PBEsol ΔSCF on r2SCAN+rVV10 geometries predicts that a surface Pt atom (bonded to 9 Pt, and to O of the adsorbate; 0.1 Å above the adsorbate-free surface's top heavy atom; one of 3 alike) beside reacted N2O (split into N2 (on Pt) and O (on Pt)) on uncovered (111) face of platinum (coverage = 0.94/nm2) (remark: other products may be lower) has a Pt 4f7/2 BE (vs. E<sub>F</sub>, one-point calibration to experiment) of 71.15 eV and a XPS chemical shift of Pt 4f7/2 from the substrate component of 0.09 eV.